First-principles data

crystal	symmetry	case	functional	remark	result
PbCd₂Se₂Te	Immm	-	TM	doubtful: it includes the strain energy of another functional's geometry	formation energy -0.42 eV per atom
Ag₂SiTe₃	Imm2	-1.5% uniaxial strain along [100]	r2SCAN	-	longest distance from Te to its first shell of neighbours 2.795 Å